{"formula": "trigonal ordered MoSe₁.₅S₀.₅", "sg": "P3m1", "xc": "the Wannier-Mott model (on r²SCAN's masses and permittivity)", "radius of the exciton by the Wannier-Mott model [Å]": 12.5, "binding energy of the exciton by the Wannier-Mott model [eV]": 0.050}
{"formula": "CdAl2Se4", "sg": "Fd-3m", "xc": "the Wannier-Mott model (on r²SCAN's masses and permittivity)", "radius of the exciton by the Wannier-Mott model [Å]": 41.6, "binding energy of the exciton by the Wannier-Mott model [eV]": 0.025}
{"formula": "orthorhombic Ca₅Sb₃H", "sg": "Pnma", "xc": "the Wannier-Mott model (on r²SCAN's masses and permittivity)", "radius of the exciton by the Wannier-Mott model [Å]": 11.0, "binding energy of the exciton by the Wannier-Mott model [eV]": 0.074}
{"formula": "orthorhombic K₂PtTe₂", "sg": "Immm", "xc": "the Wannier-Mott model (on r²SCAN's masses and permittivity)", "radius of the exciton by the Wannier-Mott model [Å]": 6.6, "binding energy of the exciton by the Wannier-Mott model [eV]": 0.181}
{"formula": "defect chalcopyrite HgGa2S4", "sg": "I-4", "xc": "the Wannier-Mott model (on r²SCAN's masses and permittivity)", "radius of the exciton by the Wannier-Mott model [Å]": 21.9, "binding energy of the exciton by the Wannier-Mott model [eV]": 0.054}
{"formula": "tetragonal K₂ZnSnSe₄", "sg": "I4̄", "xc": "the Wannier-Mott model (on r²SCAN's masses and permittivity)", "radius of the exciton by the Wannier-Mott model [Å]": 12.8, "binding energy of the exciton by the Wannier-Mott model [eV]": 0.110}
{"formula": "monoclinic Cu₂ZnGa₂Se₅", "sg": "C2", "xc": "the Wannier-Mott model (on r²SCAN's masses and permittivity)", "radius of the exciton by the Wannier-Mott model [Å]": 77.5, "binding energy of the exciton by the Wannier-Mott model [eV]": 0.010}
{"formula": "orthorhombic ScNb₂O₂N₃", "sg": "Cmcm", "xc": "the Wannier-Mott model (on r²SCAN's masses and permittivity)", "radius of the exciton by the Wannier-Mott model [Å]": 12.3, "binding energy of the exciton by the Wannier-Mott model [eV]": 0.073}
{"formula": "rhombohedral Rb₂InSbO₃", "sg": "R3m", "xc": "the Wannier-Mott model (on r²SCAN's masses and permittivity)", "radius of the exciton by the Wannier-Mott model [Å]": 14.0, "binding energy of the exciton by the Wannier-Mott model [eV]": 0.118}
{"formula": "tetragonal Zn₂SnTe₄", "sg": "I4̄", "xc": "the Wannier-Mott model (on r²SCAN's masses and permittivity)", "radius of the exciton by the Wannier-Mott model [Å]": 59.7, "binding energy of the exciton by the Wannier-Mott model [eV]": 0.013}
{"formula": "tetragonal ZnGa₂Te₄", "sg": "I4̄2m", "xc": "the Wannier-Mott model (on r²SCAN's masses and permittivity)", "radius of the exciton by the Wannier-Mott model [Å]": 57.7, "binding energy of the exciton by the Wannier-Mott model [eV]": 0.014}
{"formula": "MgMo3S4", "sg": "P1", "xc": "the Wannier-Mott model (on r²SCAN's masses and permittivity)", "radius of the exciton by the Wannier-Mott model [Å]": 7.6, "binding energy of the exciton by the Wannier-Mott model [eV]": 0.085}
{"formula": "orthorhombic TlCl", "sg": "Cmcm", "xc": "the Wannier-Mott model (on r²SCAN's masses and permittivity)", "radius of the exciton by the Wannier-Mott model [Å]": 13.2, "binding energy of the exciton by the Wannier-Mott model [eV]": 0.115}
{"formula": "HgInAlTe4", "sg": "I-4", "xc": "the Wannier-Mott model (on r²SCAN's masses and permittivity)", "radius of the exciton by the Wannier-Mott model [Å]": 53.5, "binding energy of the exciton by the Wannier-Mott model [eV]": 0.015}
{"formula": "rhombohedral BeGa₄As₄Te", "sg": "R3m", "xc": "the Wannier-Mott model (on r²SCAN's masses and permittivity)", "radius of the exciton by the Wannier-Mott model [Å]": 106.3, "binding energy of the exciton by the Wannier-Mott model [eV]": 0.006}
{"formula": "montroydite (HgO)", "sg": "Pnma", "xc": "the Wannier-Mott model (on r²SCAN's masses and permittivity)", "radius of the exciton by the Wannier-Mott model [Å]": 6.8, "binding energy of the exciton by the Wannier-Mott model [eV]": 0.188}
{"formula": "tetragonal Ga₂GeTe", "sg": "I4̄2d", "xc": "the Wannier-Mott model (on r²SCAN's masses and permittivity)", "radius of the exciton by the Wannier-Mott model [Å]": 240.9, "binding energy of the exciton by the Wannier-Mott model [eV]": 0.002}
{"formula": "stannite Cu2ZnGeS4", "sg": "I-42m", "xc": "the Wannier-Mott model (on r²SCAN's masses and permittivity)", "radius of the exciton by the Wannier-Mott model [Å]": 33.6, "binding energy of the exciton by the Wannier-Mott model [eV]": 0.027}
{"formula": "β-TeI", "xc": "the Wannier-Mott model (on r²SCAN's masses and permittivity)", "radius of the exciton by the Wannier-Mott model [Å]": 16.1, "binding energy of the exciton by the Wannier-Mott model [eV]": 0.043}
{"formula": "tetragonal Cu₂AlBSe₄", "sg": "I4̄2m", "xc": "the Wannier-Mott model (on r²SCAN's masses and permittivity)", "radius of the exciton by the Wannier-Mott model [Å]": 37.4, "binding energy of the exciton by the Wannier-Mott model [eV]": 0.024}